DFT results

BaCaZn intermetallic (space group I4mm, tetragonal), (100) face, t_film = 13.5 Å
functional: HSE06
calculated band gap: 0.0 eV

TiTa2Se4 (titanium tantalum selenide) (space group C2/m, monoclinic)
functional: PET-OMat-S (machine-learned potential)
lowest optical phonon at the zone centre (negative if imaginary): 89.86 cm⁻¹

La2TaN3O (space group Immm, orthorhombic)
functional: HISS
calculated smallest direct gap: 1.789 eV
hole mass (harmonic mean over directions): 0.398 m_e

Ba2TaRuO6 (barium tantalum ruthenium oxide) (space group Cmmm, orthorhombic)
functional: PBEsol
remark: doubtful: it relaxed to a cell whose proportions differ from the given one's by over 8%
density of states within about 0.4 eV of the Fermi level: 0.274 states/eV per atom
largest spin moment on one atom: 0.000 μB

Ca2SiO4 (space group C2/c), (001) surface, 8.9 Å film
functional: LDA
ionization energy: 6.6 eV

Ba2AuN (barium gold nitride) (space group R-3m, rhombohedral)
functional: EV93
mean electron effective mass: 0.30 m_e

LaSc2Al3 intermetallic (space group P4/mmm, tetragonal), (110) face, t_film = 12.2 Å
functional: MACE-MPA-0 (machine-learned potential)
surface energy: 1.1 J/m2

Nb2CoSi2 (niobium cobalt silicide) (space group C2/m, monoclinic), (010) face, t_film = 3.7 Å
functional: PBEsol
density of states within about 0.2 eV of the Fermi level: 0.912 states/eV per atom

Nb2TiVO8 (space group Imm2)
functional: r2SCAN+rVV10
density of states within about 0.4 eV of the Fermi level: 0.335 states/eV per atom
spin polarisation near the Fermi level: 69.73 %
largest spin moment on one atom: 1.863 μB

Ta4Pd intermetallic (space group Fmmm, orthorhombic)
functional: rev-vdW-DF2
density of states within about 0.2 eV of the Fermi level: 1.033 states/eV per atom

YCuBi2 (space group P4/nmm), (100) surface, 6.7 Å film
functional: BLYP
density of states within about 0.2 eV of the Fermi level: 0.505 states/eV per atom

RbAuZnS2 (rubidium gold zinc sulfide) (space group C2/m, monoclinic), Br_S, 1-in-12 replacement
functional: r2SCAN+D3(BJ)-ATM
substitution energy: 1.3 eV